First-principles data

ωB97M-V//r²SCAN+rVV10 run on hydroxylated α-cristobalite SiO2(101) surface with a single-silanol density of 4.9 OH/nm², etch step (*O)2SiF2 + HCl(g) + H2O(g) → (*O)SiClF2 + *OH + H2O(g) (HCl breaking the Si-O back bond, with H2O as the proton's relay; once the site has reacted with 1 HF), periodic surface cell, 1.63 nm² in area (remark: not checked against measurements) finished: reaction energy at infinite separation of both reactants and products = 0.30 eV, best-site net reaction energy including product desorption, relative to the separated reactants = 0.06 eV, reaction energy with products still adsorbed, relative to the separated reactants = -0.28 eV
PBEsol on HSE06 geometries run on bixbyite In2O3 (Ia-3), Sc on In's site, charge +1, spin 1/2, on the In site with 6 O at a mean 2.19 Å, about C1 symmetry, nucleus: In with 6 O at 2.12 to 2.21 Å, 2.21 Å from the atom with the most spin finished: indium-115 quadrupole coupling constant eQV_zz/h = -93.6 MHz, spin density integrated over the atom's Voronoi cell = -0.005 electrons
PBE0-D3(BJ)/SMD//B3LYP-D4 run on the aqueous cleavage of the Ge-Si bond of GeHF2-SiH3 (a cluster model of SiGe) by water, 3 further explicit waters, in pure water, associative path (remark: this method missed its lab check; ωB97M-V's barriers for Ge and SiGe are far above those from measured etch rates) finished: largest free energy barrier at 25 °C measured from the reactants or any preceding minimum = 157.6 kJ/mol, decadic logarithm of the Eyring–Polanyi rate per bond in s⁻¹ at 25 °C in neat water = -14.8
HSE06 on r²SCAN geometries run on InGaZnO4 in a low-density amorphous state at 4.75 g/cm³, 24 Zn atoms, pristine, quenched model 3 (remark: such values missed their lab check; a learned potential made the glass) finished: average absolute nuclear quadrupole coupling constant C_Q of ⁶⁷Zn across all sites = 26.2 MHz, site-averaged magnitude of the ⁶⁷Zn NMR quadrupolar coupling C_Q (22 sites with 4 O in the first coordination shell) = 25.8 MHz
r²SCAN+rVV10 with HSE06 band edges run on ordered In0.75Al0.25As (P-43m), Na_In defect, alloy with ordered site occupancies (remark: a further charge may be stable) finished: maximum stable charge state = 0.00 e, lowest charge state that is stable = -2 e
r2SCAN run on amorphous In-Ga-Zn-O (In:Ga:Zn = 1:3:6), Zn atom (neighbours O at 1.94, 1.96, 1.97 and 2.13 Å; nearest metal Ga at 2.79 Å; 2.54 Å from the defect) at interstitial H (charge +1; as a hydroxyl; nearest metals Zn at 2.5 Å, Zn at 2.5 Å, Zn at 2.5 Å, In at 2.6 Å and Zn at 3.1 Å) (remark: not checked against measurements; a learned potential made the glass; without the cell's charged background, about 0.2 eV higher per unit of positive charge; with the core hole its sign may differ) finished: ΔEB(Zn 1s, initial state) with respect to the pristine-film Zn average = 0.24 eV, Zn 1s binding energy shift in the initial-state approximation, relative to the same atom without the defect = 0.35 eV
PBE0-D3(BJ) run on gaseous BH3, 10 Pa in 100 Pa N2 (remark: not checked against measurements) finished: log10 of the equilibrium share of formula units existing as monomer at 100 °C = -7.9, log10 of the equilibrium share of formula units existing as monomer at 200 °C = -5.1, log10 of the equilibrium share of formula units existing as monomer at 300 °C = -3.2, log10 of the equilibrium share of formula units existing as monomer at 400 °C = -1.9
r²SCAN+rVV10//rev-vdW-DF2 run on the reaction AlH2(Cp)* → AlH(Cp)* + H* on Al-terminated Al3Ta(110) (remark: this method puts whole depositions too far uphill) finished: reaction energy with each species adsorbed separately = 0.83 eV
ωB97M-V//ωB97X-D3(BJ) run on gas-phase dissociative electron attachment e⁻ + iPr-fmd → (CH3)2CHNCH + NiPr⁻, parent molecule: the neutral radical of the N,N'-diisopropylformamidinato ligand (remark: not checked against measurements) finished: thermodynamic threshold energy at 0 K = 3.40 eV
r2SCAN run on In1 Ru1 Sc2 (P4/mmm) (remark: not checked against measurements) finished: specific Sharvin conductance, (001) plane = 0.476 ×10¹⁵ S/m², specific Sharvin conductance, (100) plane = 0.307 ×10¹⁵ S/m², specific Sharvin conductance, (110) plane = 0.349 ×10¹⁵ S/m², specific Sharvin conductance, (101) plane = 0.382 ×10¹⁵ S/m², specific Sharvin conductance, (111) plane = 0.388 ×10¹⁵ S/m², mean ballistic G/A, averaged over all planes = 0.415 ×10¹⁵ S/m²
r²SCAN+rVV10 run on a free-standing (112) film of 8 cation layers cut from tetragonal (P42/nmc) Hf0.5Zr0.5O2, indexed on a 3.6 × 3.6 × 5.2 Å cell, Hf and Zr in alternate planes, at +3% biaxial strain, bare (remark: not checked against measurements; it may have no barrier to the lower form; only metastable) finished: separation of cation layers 1 and 2 (layer 1 outermost, mean of the two faces) = 1.599 Å, separation of cation layers 2 and 3 (layer 1 outermost, mean of the two faces) = 1.798 Å, separation of cation layers 3 and 4 (layer 1 outermost, mean of the two faces) = 1.708 Å, separation of cation layers 4 and 5 (layer 1 outermost, mean of the two faces) = 1.808 Å
r2SCAN run on Al (Fm-3m), cleavage through a sheet of Os on Al sites in the (111) plane, 3.63 Os per nm² or 1 per 4 primitive cells of the plane, neutral cell, cut between atomic planes 2.30 Å apart finished: cohesive stress at a rigid separation of 2.2 Å = 2.96 GPa
r²SCAN-D4//ωB97X-D3(BJ) run on gaseous TeF6, name: tellurium hexafluoride (remark: not checked against measurements) finished: vertical ionization potential = 14.38 eV, adiabatic ionization energy = 14.44 eV, vertical EA = 1.60 eV, anion vertical detachment energy = 4.06 eV
optB88-vdW//rev-vdW-DF2 run on the reaction AlH(Cp)* → Al(Cp)* + H* on Al/Sc-terminated Al3Sc(111) (remark: the same calculation in rev-vdW-DF2 missed its lab check) finished: activation energy from the adsorbed reactant = 0.25 eV
r2SCAN run on 4H-SiC (P63mc), Sn on C's site, 4H polytype, hexagonal (h) C site, charge +2 (remark: rough, as its electronic state depends on the k-points) finished: d(Sn–Si) to the closest Si atom = 2.30 Å, bond-stretching force constant k between Sn and its nearest Si neighbor = 17.6 eV/Å², distance between Sn and its 2nd closest neighboring Si atom = 2.31 Å, k_stretch(Sn–Si) for the 2nd closest Si atom to Sn = 15.5 eV/Å², d(Sn–Si) for the 3rd nearest Si atom = 2.33 Å, k_stretch(Sn–Si) for the 3rd nearest Si = 12.9 eV/Å²
transition-state theory on r²SCAN+rVV10 run on amorphous HfO2 with 6.7 OH/nm², reaction BuCCH → C6H9* + H* (by C-H scission; BuCCH = 1-hexyne), A = 1.19 nm², P = 10 Pa (remark: this method missed its lab check on sticking probabilities; one patch of a glass that a learned potential made; the product can fall back, so it assumes a further step that takes 1 s; with estimated vibrations) finished: log10 of the net turnover frequency in s⁻¹ at 150 °C, neglecting competing reactions = -12.1, log10 of the net turnover frequency in s⁻¹ at 250 °C, neglecting competing reactions = -12.7, log10 of the net turnover frequency in s⁻¹ at 350 °C, neglecting competing reactions = -13.0, log10 of the net turnover frequency in s⁻¹ at 450 °C, neglecting competing reactions = -13.3
TASK run on N vacancy near the Si3N4/GaN interface, polar faces of GaN, depth 1.4 Å in GaN, interface 1 = Ga-polar (0001) GaN meeting Si3N4, 4 Ga nearest neighbours (remark: one site in one model; one charge is only metastable; the same calculation in HSE06 missed its lab check) finished: thermodynamic charge-state transition energy (+3/+1) from the valence band top of GaN = -0.08 eV, thermodynamic charge-state transition energy (+2/+1) from the valence band top of GaN = -0.20 eV
r²SCAN+rVV10 run on wurtzite GaN with Er on 33.3% of the cation sites, stress-free, one quasi-random Ga32Er16N48 cell finished: effective coordination number (ECN) of Ga = 4.0, average bond distance of Ga to its bonded neighbors = 1.971 Å, effective coordination number (ECN) of Er = 4.0, average bond distance of Er to its bonded neighbors = 2.211 Å, effective coordination number (ECN) of N = 3.6, average bond distance of N to its bonded neighbors = 2.018 Å
ωB97M-V/SMD//B3LYP-D4 with 12 explicit outer waters run on [Cu(HSO4)(H2O)5]⁺ cation in water, octahedral, doublet, ligand bound by 1 sulfuryl O, protonated at sulfuryl O; ligand, in any protonation state: sulfate finished: summed IAO partial charge of the outer waters = 0.49 e
ωB97M-V//ωB97X-D3(BJ) run on the gas-phase dissociation MoH(CO)4 → Mo(CO)4 + H (remark: not checked against measurements) finished: dissociation energy at 0 K = 1.79 eV
B3LYP-D4/C-PCM run on the third transition state in the aqueous cleavage of the Si-Si bond of SiH2(OH)-SiF3 (a cluster model of silicon) by water, 3 further explicit waters, in pure water, associative path; at this point: Si-Si breaks finished: Si–Si_LG distance (LG: leaving group) = 2.842 Å, modulus of the imaginary frequency ωi = 68 1/cm
TASK run on W_Ga + H near the interface of amorphous SiO2 on amorphous InGaZnO4, 6.1 Å from interface 1 on the amorphous InGaZnO4 side (remark: one site in one model; the glass itself may hold the carrier; the passivant doesn't stay bonded at the defect; includes a wider rearrangement of the stack; an unsure charge correction; the same calculation in HSE06 missed its lab check) finished: E(+4/+3) − EV, with EV of amorphous InGaZnO4 = 1.86 eV, E(+3/+2) − EV, with EV of amorphous InGaZnO4 = 1.87 eV
B2GP-PLYP-D3(BJ)//ωB97X-D3(BJ) run on the gas-phase dissociative electron attachment e⁻ + SnMe3(NEt2) → SnMe2(NEt2)⁻ + CH3 (remark: not checked against measurements) finished: thermodynamic threshold energy at 0 K = 1.08 eV
r²SCAN+rVV10 run on bare Ru(0001), reaction [C6H5N]H* + Hf(NEtMe)4 → [C6H5N]Hf(NEtMe)3* + HNEtMe (Hf(NEtMe)4 = tetrakis(ethylmethylamido)hafnium) at a full inhibitor layer of aniline (bound by aniline → C6H6N* + ½ H2; 1.9 per nm²), 1.57 nm² cell finished: atoms-in-molecules (AIM) charge of the reacting H atom at the transition state = 0.45 e, atoms-in-molecules (AIM) charge of the reacting Hf atom at the transition state = 2.44 e